First-principles data

Q: What does r2SCAN+rVV10 give for CdS in #136 (at a temperature of 300 K)?
A: The cubic anharmonic force as a percentage of the harmonic force at classical thermal displacements is 24, the 100 × τ_4ph⁻¹/τ_total⁻¹ for heat-carrying modes is 30 and the percentage contribution of tunneling to thermal conductivity is 2.

Q: What does DFT (r2SCAN) give for ZnCo2S4 in Fd-3m (at 600 K)?
A: The wavenumber below which modes carry 50% of the heat in a polycrystal with 100 nm grains is 91 cm^-1 and the wavenumber below which modes carry 90% of the heat in a polycrystal with 100 nm grains is 236 cm^-1.

Q: What does HSE06 + spin-orbit coupling give for hole-type charge carriers in Al2CaO4 in #14 (remark: The holes are so heavy that they may hop rather than move in bands, which the calculation assumes)?
A: The Seebeck coefficient (1e+18 cm⁻³ doping, 300 K) is 775 μV K⁻¹, the Seebeck coefficient (1e+19 cm⁻³ doping, 300 K) is 576 μV K⁻¹, the Seebeck coefficient (1e+20 cm⁻³ doping, 300 K) is 377 μV K⁻¹ and the Seebeck coefficient (1e+21 cm⁻³ doping, 300 K) is 172 μV K⁻¹.

Task: estimate the r2SCAN + spin-orbit coupling result for mobile electrons in AuYO3 in #57.
Answer: maximum PF/τ at 300 K 18 ×10¹⁰ W/(m K² s), maximum PF/τ at 600 K 31 ×10¹⁰ W/(m K² s) and maximum PF/τ at 900 K 39 ×10¹⁰ W/(m K² s)

Q: What does DFT (r2SCAN) give for NaBN2H6 in #14?
A: The sodium phonon band centre is 157 cm^-1, the boron phonon band centre is 652 cm^-1, the nitrogen phonon band centre is 598 cm^-1 and the hydrogen phonon band centre is 1541 cm^-1.

Q: What does r2SCAN+U and HSE06 give for TiMn2Ba3O9 in #194?
A: The electronic part of the relative permittivity (εel) is 5.52, the ionic part of the relative permittivity is 30.9, the optical refractive index is 2.35, the optical birefringence is 0.170, the optical reflectivity at photon energies below Eg is 0.162 and the αe is 27.3 Å³ per formula unit.

Q: What does DFT (r2SCAN) give for RuPtYBa3O9 in #12?
A: The average second-order on-site IFC of Ba atoms is 76 N/m, the average second-order on-site IFC of Y atoms is 270 N/m, the average second-order on-site IFC of Pt atoms is 679 N/m, the average second-order on-site IFC of Ru atoms is 568 N/m and the average second-order on-site IFC of O atoms is 180 N/m.

Q: What does DFT (r2SCAN) give for ZnCaSi2N4 in #82?
A: The lattice vibrational free energy at 50 K is 89 meV/atom, the lattice vibrational free energy at 100 K is 88 meV/atom, the lattice vibrational free energy at 200 K is 82 meV/atom, the lattice vibrational free energy at 298 K is 70 meV/atom, the lattice vibrational free energy at 600 K is 1 meV/atom and the lattice vibrational free energy at 1000 K is -142 meV/atom.